Computed values

| Crystal | Symmetry | Case | Theory | Remark | Axial hyperfine parameter b of ⁹¹Zr (defined by A∥ = a + 2b) [MHz] |
|---|---|---|---|---|---|
| monoclinic O2Zr | P2_1/c, no. 14 | Cu_Zr center, charge +1, spin 1, about C1 symmetry, nucleus: Zr with 7 O at 2.07 to 2.19 Å, 4.46 Å from the atom with the most spin | r²SCAN on HSE06 geometries | hardly checked against measurements for such a metal; a lower, rearranged state exists; the isotropic part lacks core polarization; in a test radical the isotropic part was over 25% off the all-electron value | -0.24 |